With rev-vdW-DF2, we obtain for the reaction AlH3(N(CH3)3)* → AlH3* + N(CH3)3* on Al/Ni-terminated NiAl(110) precovered with 2.1 PF3 per nm² (in-plane cell area 0.94 nm²) (remark: this method missed its lab check on clean surfaces' barriers; only an estimate, as no saddle converged) an activation barrier relative to the adsorbed reactant of 0.88 eV and a TS energy vs. gas-phase reactant of -1.24 eV.
Calculations on the reaction Hf(NH3)CpCl3* → HfCpCl3* + NH3* on Hf/N-terminated HfN(100) with rev-vdW-DF2 (remark: this method missed its lab check; an adsorbate's ring lies on the surface, and has nearly left its metal; the barrier may be far too high, as the path may not begin at the reactant's lowest pose) yield an activation barrier relative to the adsorbed reactant of 0.97 eV.
Calculations on the elementary step Si3H8* → SiH3SiH2* + SiH3* on the Si-terminated tetragonal MoSi2(112) slab bearing 9.7 CO species per nm² (in-plane cell area 1.24 nm²) with rev-vdW-DF2 (remark: this method missed its lab check on clean surfaces' barriers; the surface itself rearranges; the layer rearranges into a lower form than its reference; the layer has a lower arrangement that the search missed; counts from the reactant's rearranged layer; may include a further rebuilding of the surface; only an estimate, as no saddle converged) yield an activation barrier relative to the adsorbed reactant of 2.90 eV.
Calculations on nitrogen transfer to the surface (HCN* → CH* + N*) on Si-terminated NbSi2(10-12) with an initial Si adatom density of 3.9 nm⁻² (in-plane cell area 1.53 nm²) with rev-vdW-DF2 (remark: this method missed its lab check on clean surfaces' barriers; the search may have missed a lower arrangement of the layer) yield an activation barrier relative to the adsorbed reactant of 1.13 eV and a TS energy vs. gas-phase reactant of -0.46 eV.